Simulation summary

Crystal & Space group & Functional & Remark & Highest Γ-point phonon frequency [cm⁻¹] \\
\hline
rhombohedral Li$_{8}$SF$_{6}$ & R-3 & HSE06 & without LO-TO splitting & 586 \\